First-principles data

CuZnSn2As4 [I-4]
functional: r2SCAN+rVV10
absolute value of the nuclear quadrupole coupling constant of zinc: 1.09 MHz
highest ν_NQR(Zn): 0.327 MHz
As-site Vzz: -14.9 ×10²¹ V/m²
asymmetry parameter of the electric field gradient at As: 0.56
absolute value of the nuclear quadrupole coupling constant of arsenic: 112 MHz
highest ν_NQR(As): 59.0 MHz

SrTb2O4 [Pnma, orthorhombic]
functional: HSE06
remark: 4f levels left out
calculated direct gap Eg^dir: 5.16 eV